1. low-density non-crystalline InGaZnO₄ (mass density 4.75 g/cm³), O atom (bonded to 1 In and 2 Ga at 1.83 to 2.23 Å), defect-free, quenched sample 6: r2SCAN with semicore states (remark: such values missed their lab check; a learned potential made the glass) NQCC C_Q for ¹⁷O 5.59 MHz
2. non-crystalline In–Ga–Zn oxide with [In]:[Ga]:[Zn] = 2:2:1, O atom (bonded to 1 In, 2 Ga and 1 Zn; 4.00 Å from the defect) at interstitial H (charge -1; as H on metal; nearest metals Ga at 1.8 Å, Zn at 1.9 Å, In at 2.0 Å, Ga at 3.3 Å and Zn at 3.7 Å): HSE06 on r2SCAN geometries (remark: such values missed their lab check; a learned potential made the glass; usually not the lowest form at this charge) NQCC C_Q for ¹⁷O 4.56 MHz
3. amorphous In-Zn mixed oxide with a molar In-to-Zn ratio of 1:1, O atom (bonded to 1 In and 3 Zn at 1.97 to 2.11 Å), defect-free, quenched sample 2: r²SCAN (remark: such values missed their lab check; a learned potential made the glass) NQCC C_Q for ¹⁷O -4.27 MHz, η_Q 0.49
4. non-crystalline In–Ga–Zn oxide with [In]:[Ga]:[Zn] = 2:1:3, O atom (bonded to 1 In, 1 Ga and 1 Zn; 3.30 Å from the defect) at an O vacancy holding one H (charge -1; as H on metal; the missing O was bonded to 1 In and 2 Zn; nearest metals Zn at 1.9 Å, Zn at 2.2 Å, In at 2.4 Å, In at 2.8 Å and Zn at 3.1 Å): HSE06 on r2SCAN geometries (remark: such values missed their lab check; a learned potential made the glass; it may ionize in a larger cell; metals trap two of the electrons, and in HSE06 such forms are almost never as stable as charge +1; the sign means little, as η is near 1) NQCC C_Q for ¹⁷O 4.80 MHz
5. amorphous In-Ga-Zn oxide (In:Ga:Zn = 3:1:1), O atom (bonded to 1 In, 1 Ga and 2 Zn; 3.67 Å from the defect) at an O vacancy holding one H (charge -1; as H on metal; the missing O was bonded to 2 In and 2 Zn; nearest metals Ga at 1.6 Å, In at 1.6 Å, Zn at 2.1 Å, Ga at 3.2 Å and Zn at 3.4 Å): r²SCAN (remark: such values missed their lab check; a learned potential made the glass; it may ionize in a larger cell; metals trap two of the electrons, and in HSE06 such forms are almost never as stable as charge +1) NQCC C_Q for ¹⁷O -2.56 MHz, η_Q 0.34
6. amorphous In-Ga oxide (In:Ga = 2:1), O atom (bonded to 1 In and 2 Ga at 1.81 to 2.19 Å), defect-free, quenched sample 1: r²SCAN (remark: such values missed their lab check; a learned potential made the glass; the sign means little, as η is near 1) NQCC C_Q for ¹⁷O -3.85 MHz, η_Q 0.92
7. non-crystalline In–Ga–Zn oxide with [In]:[Ga]:[Zn] = 4:1:1, O atom (bonded to 1 In, 1 Ga and 1 Zn; 3.13 Å from the defect) at interstitial H (charge +1; as a hydroxyl; nearest metals Ga at 2.4 Å, In at 2.7 Å, In at 2.7 Å, Ga at 2.9 Å and Ga at 3.1 Å): LAK on r2SCAN geometries (remark: such values missed their lab check; a learned potential made the glass) NQCC C_Q for ¹⁷O 4.23 MHz
8. amorphous In-Zn mixed oxide with a molar In-to-Zn ratio of 1:3, O atom (bonded to 1 In and 3 Zn; 3.65 Å from the defect) at interstitial H (charge -1; as a hydroxyl; nearest metals Zn at 2.3 Å, Zn at 2.3 Å, Zn at 2.4 Å, Zn at 2.5 Å and Zn at 2.7 Å): r²SCAN (remark: such values missed their lab check; a learned potential made the glass; it may ionize in a larger cell; metals trap two of the electrons, and in HSE06 such forms are almost never as stable as charge +1; includes a lasting rearrangement of the glass; the sign means little, as η is near 1) NQCC C_Q for ¹⁷O -1.63 MHz, η_Q 0.96
9. non-crystalline In–Ga–Zn oxide with [In]:[Ga]:[Zn] = 1:1:2, O atom (bonded to 2 In, 1 Ga and 1 Zn; 2.32 Å from the defect) at interstitial H (charge -1; as a hydroxyl; nearest metals Ga at 2.3 Å, Zn at 2.4 Å, Zn at 2.5 Å, Zn at 2.5 Å and In at 3.1 Å): r²SCAN (remark: such values missed their lab check; a learned potential made the glass; it may ionize in a larger cell; metals trap two of the electrons, and in HSE06 such forms are almost never as stable as charge +1) NQCC C_Q for ¹⁷O -3.57 MHz, η_Q 0.36
10. amorphous Ga-Zn mixed oxide with a molar Ga-to-Zn ratio of 1:1, O atom (bonded to 1 Ga and 2 Zn; 3.39 Å from the defect) at an O vacancy (charge +2; the missing O was bonded to 2 Ga and 1 Zn; nearest metals Zn at 2.7 Å, Ga at 2.7 Å, Ga at 3.1 Å, Zn at 3.7 Å and Ga at 3.8 Å): HSE06 on r2SCAN geometries (remark: such values missed their lab check; a learned potential made the glass) NQCC C_Q for ¹⁷O 4.32 MHz
11. amorphous In-Ga-Zn oxide (In:Ga:Zn = 3:1:2), O atom (bonded to 2 In and 1 Zn at 1.97 to 2.11 Å), defect-free, quenched sample 7: HSE06 on r2SCAN geometries (remark: such values missed their lab check; a learned potential made the glass) NQCC C_Q for ¹⁷O 4.64 MHz
12. amorphous Ga-Zn mixed oxide with a molar Ga-to-Zn ratio of 1:2, O atom (bonded to 2 Ga and 2 Zn; 3.26 Å from the defect) at an O vacancy holding two H (charge +2; as one H on metal and a hydroxyl; the missing O was bonded to 1 Ga and 3 Zn; nearest metals Ga at 1.9 Å, Zn at 1.9 Å, Zn at 2.1 Å, Zn at 2.8 Å and Zn at 3.3 Å): HSE06 on r2SCAN geometries (remark: such values missed their lab check; a learned potential made the glass) NQCC C_Q for ¹⁷O 1.99 MHz
13. non-crystalline In–Ga–Zn oxide with [In]:[Ga]:[Zn] = 2:1:2, O atom (bonded to 1 Ga and 2 Zn; 3.26 Å from the defect) at an O vacancy (charge +2; the missing O was bonded to 1 In, 1 Ga and 1 Zn; nearest metals Zn at 2.3 Å, Ga at 2.7 Å, In at 3.0 Å, In at 3.1 Å and Ga at 3.4 Å): HSE06 on r2SCAN geometries (remark: such values missed their lab check; a learned potential made the glass) NQCC C_Q for ¹⁷O 4.12 MHz
14. amorphous Ga₂O₃ (a-Ga₂O₃), O atom (bonded to 3 Ga; 2.77 Å from the defect) at interstitial H (charge -1; as H on metal; nearest metals Ga at 1.5 Å, Ga at 3.0 Å, Ga at 3.1 Å, Ga at 3.1 Å and Ga at 3.2 Å): LAK on r2SCAN geometries (remark: such values missed their lab check; a learned potential made the glass; usually not the lowest form at this charge) NQCC C_Q for ¹⁷O 4.41 MHz
15. non-crystalline In–Ga–Zn oxide with [In]:[Ga]:[Zn] = 4:2:3, O atom (bonded to 1 In and 3 Zn; 2.68 Å from the defect) at an O vacancy (charge 0; the missing O was bonded to 3 In; nearest metals In at 1.5 Å, In at 2.1 Å, In at 2.5 Å, Zn at 2.8 Å and Zn at 3.3 Å): HSE06 on r2SCAN geometries (remark: such values missed their lab check; a learned potential made the glass) NQCC C_Q for ¹⁷O 0.96 MHz
16. non-crystalline In–Ga–Zn oxide with [In]:[Ga]:[Zn] = 5:1:3, O atom (bonded to 2 In and 2 Zn; 3.23 Å from the defect) at an O vacancy (charge 0; the missing O was bonded to 3 In and 1 Ga; nearest metals In at 2.0 Å, In at 2.1 Å, In at 2.3 Å, Ga at 2.6 Å and In at 3.5 Å): r²SCAN (remark: such values missed their lab check; a learned potential made the glass; it may ionize in a larger cell) NQCC C_Q for ¹⁷O -2.79 MHz, η_Q 0.47
17. non-crystalline In–Ga–Zn oxide with [In]:[Ga]:[Zn] = 2:1:1, O atom (bonded to 2 In and 1 Ga; 1.78 Å from the defect) at interstitial H (charge -1; as a hydroxyl; nearest metals Zn at 2.5 Å, Ga at 2.8 Å, In at 2.8 Å, In at 3.0 Å and In at 3.0 Å): r²SCAN (remark: such values missed their lab check; a learned potential made the glass; it may ionize in a larger cell; metals trap two of the electrons, and in HSE06 such forms are almost never as stable as charge +1) NQCC C_Q for ¹⁷O -4.13 MHz, η_Q 0.83
18. amorphous In-Ga-Zn oxide (In:Ga:Zn = 5:1:6), O atom (bonded to 2 In and 2 Zn at 2.01 to 2.12 Å), defect-free, quenched sample 4: LAK on r2SCAN geometries (remark: such values missed their lab check; a learned potential made the glass; the sign means little, as η is near 1) NQCC C_Q for ¹⁷O -1.06 MHz
19. amorphous In-Ga mixed oxide with a molar In-to-Ga ratio of 3:1, O atom (bonded to 2 In and 1 Ga; 3.24 Å from the defect) at an O vacancy (charge +2; the missing O was bonded to 3 In; nearest metals In at 2.3 Å, In at 2.5 Å, In at 2.6 Å, In at 2.6 Å and Ga at 3.5 Å): HSE06 on r2SCAN geometries (remark: such values missed their lab check; a learned potential made the glass) NQCC C_Q for ¹⁷O 5.65 MHz
20. amorphous In-Zn mixed oxide with a molar In-to-Zn ratio of 2:1, O atom (bonded to 1 In and 3 Zn; 3.99 Å from the defect) at interstitial H (charge -1; as a hydroxyl; nearest metals In at 2.6 Å, Zn at 2.7 Å, In at 2.7 Å, In at 2.7 Å and Zn at 2.8 Å): LAK on r2SCAN geometries (remark: such values missed their lab check; a learned potential made the glass; it may ionize in a larger cell; metals trap two of the electrons, and in HSE06 such forms are almost never as stable as charge +1; the sign means little, as η is near 1) NQCC C_Q for ¹⁷O -0.99 MHz
21. non-crystalline In–Ga–Zn oxide with [In]:[Ga]:[Zn] = 1:1:4, O atom (bonded to 1 Ga and 3 Zn; 3.02 Å from the defect) at an O vacancy (charge +2; the missing O was bonded to 1 In, 1 Ga and 1 Zn; nearest metals Ga at 1.9 Å, In at 2.1 Å, Zn at 2.3 Å, Zn at 3.2 Å and Zn at 3.3 Å): HSE06 on r2SCAN geometries (remark: such values missed their lab check; a learned potential made the glass; includes a lasting rearrangement of the glass) NQCC C_Q for ¹⁷O 2.18 MHz
22. amorphous In-Zn mixed oxide with a molar In-to-Zn ratio of 1:5, O atom (bonded to 4 Zn; 2.90 Å from the defect) at an O vacancy (charge 0; the missing O was bonded to 1 In and 3 Zn; nearest metals Zn at 1.6 Å, Zn at 1.7 Å, In at 2.2 Å, Zn at 2.6 Å and Zn at 3.1 Å): LAK on r2SCAN geometries (remark: such values missed their lab check; a learned potential made the glass) NQCC C_Q for ¹⁷O -2.05 MHz
23. amorphous In-Ga-Zn oxide (In:Ga:Zn = 1:3:6), O atom (bonded to 1 In and 3 Zn; 3.74 Å from the defect) at an O vacancy (charge 0; the missing O was bonded to 1 In, 2 Ga and 1 Zn; nearest metals Ga at 1.7 Å, Ga at 1.7 Å, Zn at 1.8 Å, In at 2.7 Å and Ga at 3.2 Å): r²SCAN (remark: such values missed their lab check; a learned potential made the glass) NQCC C_Q for ¹⁷O 1.67 MHz, η_Q 0.77